formula	system	functional	remark	result
a-SiO2 with an OH site density of 4.1 sites/nm²	MoO2Cl2 adsorbed on a full inhibitor layer of trimethoxy(propyl)silane (bound by Si(nPr)(OMe)3 + H* → SiC5H13O2* + CH4O; 2.8 per nm²), less one molecule per cell,, 1.45 nm² supercell	transition-state theory on optB88-vdW//r2SCAN+rVV10	not checked against measurements; one patch of a glass that a learned potential made; the slab has a lower form; with estimated vibrations	k_B T² d ln k_des/dT for molecular desorption at 400 °C 0.93 eV; log10 of the first-order rate constant for molecular desorption in s⁻¹ at 250 °C 8.6; log10 of the first-order rate constant for molecular desorption in s⁻¹ at 400 °C 10.6; log10 of the first-order rate constant for molecular desorption in s⁻¹ at 550 °C 11.9
bare Ru(0001) surface	MoO2Cl2 adsorbed on a full inhibitor layer of butanethiol (bound by BuSH → C4H9S* + ½ H2; 5.7 per nm²), 1.57 nm² supercell	transition-state theory on optB88-vdW//r2SCAN+rVV10	not checked against measurements; it binds more strongly between the inhibitors; rates may be too high at low temperature; with estimated vibrations	k_B T² d ln k_des/dT for molecular desorption at 400 °C 0.61 eV; log10 of the first-order rate constant for molecular desorption in s⁻¹ at 250 °C 10.5; log10 of the first-order rate constant for molecular desorption in s⁻¹ at 400 °C 11.9; log10 of the first-order rate constant for molecular desorption in s⁻¹ at 550 °C 12.7
a-HfO2 with an OH site density of 6.7 sites/nm²	trimethylgallium adsorbed, 1.19 nm² supercell	transition-state theory on optB88-vdW//r2SCAN+rVV10	not checked against measurements; one patch of a glass that a learned potential made	k_B T² d ln k_des/dT for molecular desorption at 250 °C 0.94 eV; log10 of the first-order rate constant for molecular desorption in s⁻¹ at 150 °C 6.8; log10 of the first-order rate constant for molecular desorption in s⁻¹ at 250 °C 9.0; log10 of the first-order rate constant for molecular desorption in s⁻¹ at 350 °C 10.4; log10 of the first-order rate constant for molecular desorption in s⁻¹ at 450 °C 11.4
a-Al2O3 with an OH site density of 7.2 sites/nm²	MoCl5 adsorbed on a full inhibitor layer of pyrrole (bound by pyrrole + OH* → C4H4N* + H2O; 2.7 per nm²), less one molecule per cell,, 1.11 nm² supercell	transition-state theory on r2SCAN+rVV10	not checked against measurements; one patch of a glass that a learned potential made; the slab has a lower form; with estimated vibrations	k_B T² d ln k_des/dT for molecular desorption at 400 °C 1.78 eV; log₁₀ of the Arrhenius prefactor for desorption of the intact molecule, in s⁻¹, at 400 °C 17.7; log10 of the first-order rate constant for molecular desorption in s⁻¹ at 250 °C 0.5; log10 of the first-order rate constant for molecular desorption in s⁻¹ at 400 °C 4.3; log10 of the first-order rate constant for molecular desorption in s⁻¹ at 550 °C 6.8
bare W(110) surface	WCl5 adsorbed, 1.13 nm² supercell	transition-state theory on r2SCAN+rVV10	a lower, reacted state exists	k_B T² d ln k_des/dT for molecular desorption at 250 °C 6.03 eV; log₁₀ of the Arrhenius prefactor for desorption of the intact molecule, in s⁻¹, at 250 °C 18.4; log10 of the first-order rate constant for molecular desorption in s⁻¹ at 150 °C -53.5; log10 of the first-order rate constant for molecular desorption in s⁻¹ at 250 °C -39.7; log10 of the first-order rate constant for molecular desorption in s⁻¹ at 350 °C -30.4; log10 of the first-order rate constant for molecular desorption in s⁻¹ at 450 °C -23.7
a-Si3N4 with 4.3 NH2/nm² and 4.3 NH/nm²	HfI4 adsorbed, 1.16 nm² supercell	transition-state theory on ωB97M-V//r2SCAN+rVV10	not checked against measurements; includes a surface proton's move; one patch of a glass that a learned potential made; the slab has a lower form	k_B T² d ln k_des/dT for molecular desorption at 250 °C 2.41 eV; log10 of the first-order rate constant for molecular desorption in s⁻¹ at 150 °C -10.3; log10 of the first-order rate constant for molecular desorption in s⁻¹ at 250 °C -4.8; log10 of the first-order rate constant for molecular desorption in s⁻¹ at 350 °C -1.1; log10 of the first-order rate constant for molecular desorption in s⁻¹ at 450 °C 1.6